Compound, Space group, Method, Result, measured
EuUO₃, Pnma, r2SCAN meta-GGA, volumetric mass density 9.22 g/cm^3; ΔE vs. competing phases 16 meV atom⁻¹; crystal binding energy relative to isolated atoms 6.64 eV atom⁻¹, -
MgTi₄N₂, R3̄m, r2SCAN meta-GGA, volumetric mass density 4.25 g/cm^3; ΔE vs. competing phases 66 meV atom⁻¹; crystal binding energy relative to isolated atoms 5.47 eV atom⁻¹; density of states at the Fermi energy 0.85 per eV per atom, -
half-Heusler ZrPtSn, -, r2SCAN meta-GGA, volumetric mass density 10.37 g/cm^3; ΔE vs. competing phases -266 meV atom⁻¹, -
Rb₄TiTe₄, I4̄2m, r2SCAN+rVV10, volumetric mass density 3.07 g/cm^3; crystal binding energy relative to isolated atoms 3.06 eV atom⁻¹, -
Rb5Co2S6, C2/m, r2SCAN meta-GGA, volumetric mass density 2.92 g/cm^3; ΔE vs. competing phases 38 meV atom⁻¹; crystal binding energy relative to isolated atoms 3.34 eV atom⁻¹, -
Li₇AsF₄, I4/mmm, r2SCAN meta-GGA, volumetric mass density 2.61 g/cm^3; ΔE vs. competing phases 94 meV atom⁻¹; crystal binding energy relative to isolated atoms 3.75 eV atom⁻¹, -
Rb2CoPtF6, Fm-3m, r2SCAN+U, volumetric mass density 5.84 g/cm^3; ΔE vs. competing phases 179 meV atom⁻¹, -
LaI3, Fddd, r2SCAN meta-GGA, volumetric mass density 4.10 g/cm^3; ΔE vs. competing phases 32 meV atom⁻¹; crystal binding energy relative to isolated atoms 3.67 eV atom⁻¹, "LaI3 (Cmcm): cohesive energy = 3.67 eV per atom (heats of formation); LaI3 (orthorhombic, Cmcm): density = 5.6 g/cm³ (298 K)"
Gd₃Ni₂, Pnma, DFT (PBE), volumetric mass density 8.28 g/cm^3; ΔE vs. competing phases 61 meV atom⁻¹; crystal binding energy relative to isolated atoms 4.39 eV atom⁻¹; density of states at the Fermi energy 0.87 per eV per atom, -
Na₂SnF₆ (sodium hexafluorostannate), P4₂/mnm, r2SCAN meta-GGA, volumetric mass density 3.61 g/cm^3; ΔE vs. competing phases -61 meV atom⁻¹; crystal binding energy relative to isolated atoms 4.13 eV atom⁻¹, Na2SnF6 (tetragonal): density = 3.64 g/cm³
Li₇Fe₂O₉, P1, r2SCAN+U, volumetric mass density 3.42 g/cm^3, -
CsNiBr3, P63/mmc, DFT (PBE), volumetric mass density 4.39 g/cm^3; ΔE vs. competing phases -23 meV atom⁻¹; crystal binding energy relative to isolated atoms 2.91 eV atom⁻¹, -
CsCr5Te2Se6, C2/m, DFT (PBE), volumetric mass density 5.57 g/cm^3; ΔE vs. competing phases 31 meV atom⁻¹; crystal binding energy relative to isolated atoms 3.53 eV atom⁻¹, -
Rb₂NaFe₂S₄, C2/m, r2SCAN meta-GGA, volumetric mass density 3.05 g/cm^3; crystal binding energy relative to isolated atoms 3.72 eV atom⁻¹, -
Ti₅Si₃C, P6₃/mcm, r2SCAN meta-GGA, volumetric mass density 4.50 g/cm^3; ΔE vs. competing phases -15 meV atom⁻¹; crystal binding energy relative to isolated atoms 5.87 eV atom⁻¹; density of states at the Fermi energy 0.56 per eV per atom, -
BaSnB₂Se₆, R3̄, r2SCAN+rVV10, volumetric mass density 4.50 g/cm^3; ΔE vs. competing phases 140 meV atom⁻¹; crystal binding energy relative to isolated atoms 4.05 eV atom⁻¹, -
Ag2Te, P63/mmc, DFT (PBE), volumetric mass density 2.51 g/cm^3; ΔE vs. competing phases 145 meV atom⁻¹; crystal binding energy relative to isolated atoms 2.40 eV atom⁻¹, Ag2Te (P21/c): cohesive energy = 2.82 eV per atom (heats of formation); Ag2Te (orthorhombic): density = 8.4 g/cm³ (298 K)
Fe₂O(AsO₄), Pnma, r2SCAN+U, volumetric mass density 4.55 g/cm^3; ΔE vs. competing phases 19 meV atom⁻¹, -
Zn₃W₅N₈, R3m, r2SCAN meta-GGA, volumetric mass density 12.60 g/cm^3; ΔE vs. competing phases 221 meV atom⁻¹; crystal binding energy relative to isolated atoms 5.40 eV atom⁻¹; density of states at the Fermi energy 0.21 per eV per atom, -
KIn₃S₄, R3̄m, r2SCAN+rVV10, volumetric mass density 4.53 g/cm^3; ΔE vs. competing phases 52 meV atom⁻¹; crystal binding energy relative to isolated atoms 3.53 eV atom⁻¹, -
C15 TiFe₂, -, DFT (PBE), volumetric mass density 6.89 g/cm^3; ΔE vs. competing phases -19 meV atom⁻¹; crystal binding energy relative to isolated atoms 5.34 eV atom⁻¹; density of states at the Fermi energy 1.02 per eV per atom, -
Ni₃Al₇, Im3̄m, r2SCAN meta-GGA, volumetric mass density 4.22 g/cm^3; ΔE vs. competing phases 34 meV atom⁻¹; crystal binding energy relative to isolated atoms 4.36 eV atom⁻¹; density of states at the Fermi energy 0.26 per eV per atom, -
MgMnF4, P21/c, r2SCAN+U, volumetric mass density 3.59 g/cm^3; ΔE vs. competing phases 7 meV atom⁻¹, -
LiMnF₄, P2₁/c, DFT (PBE), volumetric mass density 3.31 g/cm^3; ΔE vs. competing phases -6 meV atom⁻¹; crystal binding energy relative to isolated atoms 4.32 eV atom⁻¹, -